Computed values

| Compound | Space group | experiment | Functional | Result |
|---|---|---|---|---|
| CaSn2Sb2 | #164 | - | DFT-PBEsol | density of states within about 0.2 eV of the Fermi level 0.581 states/eV per atom; Drude plasma energy (mean over directions) 3.313 eV; Drude plasma energy (in the basal plane) 3.795 eV; Drude plasma energy (along c) 2.030 eV; resistivity times mean free path, ρλ (mean over directions) 22.88 10⁻¹⁶ Ω m²; resistivity times mean free path, ρλ (in the basal plane) 18.20 10⁻¹⁶ Ω m² |
| fcc aluminum | - | bulk modulus = 70 GPa | RPBE | bulk modulus 84 GPa |